Computed values

Task: estimate the r2SCAN with spin–orbit coupling + Boltzmann transport with a constant mean free path result for PtPb [P63/mmc] (r2SCAN structure) (remark: not checked against measurements).
Answer: transverse orbital magnetoresistance Δρ/ρ (averaged over three axes, with field times mean free path at 100 T nm) 0.94 %, transverse orbital magnetoresistance Δρ/ρ (averaged over three axes, with field times mean free path at 1000 T nm) 34 %, longitudinal orbital magnetoresistance Δρ/ρ (averaged over three axes, with field times mean free path at 100 T nm) 0.36 % and longitudinal orbital magnetoresistance Δρ/ρ (averaged over three axes, with field times mean free path at 1000 T nm) 13 %